## Ga$_6$P$_3$As$_2$Sb (No. 115), lattice fixed to that of In$_6$P$_3$As$_2$Sb
HSE06 results
calculated band gap: 0.00 eV